First-principles data

K2HgSiSe4 in I-42m / r²SCAN (remark: doubtful) / electron band mass: 0.64 m0
Na3CrH6 in C2/m, -1% biaxial strain in the (001) plane / LDA / electron band mass: 0.91 m0
ordered MoSSe0.5Te0.5, two-dimensional (2D) nanosheet, +0.8% biaxial strain in its plane / r2SCAN+rVV10 / electron band mass: 0.51 m0
KH2PO3S in Cm, +3% biaxial strain in the (001) plane / LDA / electron band mass: 0.44 m0
Sr5N2Se2 in C2/m / GLLB-SC / electron band mass: 0.32 m0
Ga2ClBr5 in Pm / PBEsol+D3(BJ) / electron band mass: 0.74 m0
ScAgSe2 in P-3m1, +2.25% biaxial strain in the (10-10) plane / mBJ / electron band mass: 0.62 m0
CdClI in P2_1/m / HSE06+D3 / electron band mass: 0.32 m0